We ran r²SCAN+rVV10 on ZrP2O6F2 (P-3m1) (remark: without LO-TO splitting) and found that its top zone-centre optical mode is 1154 cm-1.

We ran r2SCAN on CuAl5Se8 (P-42m) (remark: without LO-TO splitting) and found that its top zone-centre optical mode is 425 cm-1.

When olivine-type NaLuSiO4 is calculated with r2SCAN (remark: without LO-TO splitting), the top zone-centre optical mode is 1042 cm-1.

When orthorhombic NaTaO3 (Pnma) is calculated with r2SCAN (remark: without LO-TO splitting), the top zone-centre optical mode is 948 cm-1.

We ran r²SCAN+U on orthorhombic perovskite TbCoO3 (remark: without LO-TO splitting) and found that its top zone-centre optical mode is 686 cm-1.

We ran r2SCAN on AgCuP2O6 (C2/c) (remark: has imaginary modes; without LO-TO splitting) and found that its top zone-centre optical mode is 1252 cm-1.

We ran r2SCAN on SnP2N4 (Cmm2) (remark: without LO-TO splitting) and found that its top zone-centre optical mode is 1272 cm-1.

We ran r2SCAN on TiW3 (Immm) (remark: without LO-TO splitting) and found that its top zone-centre optical mode is 303 cm-1.